Simulation summary

| Formula | Symmetry | Case | Method | Remark | Principal ⁷⁵As hyperfine value (smallest in size) [MHz] | Principal ⁷⁵As hyperfine value (middle in size) [MHz] | Principal ⁷⁵As hyperfine value (largest in size) [MHz] |
|---|---|---|---|---|---|---|---|
| zinc-blende GaAs | F-43m | B on Ga's site next to O on As's site, charge 0, spin 1/2, about C3v symmetry, nucleus: As with 1 B at 2.06 Å and 3 Ga at 2.47 to 2.49 Å, 2.06 Å from the atom with the most spin, mean of 3 alike | HSE06 hybrid DFT | this charge is never the stable one; the isotropic part lacks core polarization; in a test radical the isotropic part was over 25% off the all-electron value | -29.6 | -39.2 | -44.7 |
| quartz (SiO2) | P3221, trigonal | arsenic-sulfur pair (As_Si–S_O), charge 0, spin 1/2, about C1 symmetry, nucleus: As with 3 O at 1.75 to 1.79 Å and 1 S at 2.34 Å, part of the defect, 2.34 Å from the atom with the most spin | HSE06 hybrid DFT | the isotropic part lacks core polarization; in a test radical the isotropic part was over 25% off the all-electron value | 3253 | 3314 | 3479 |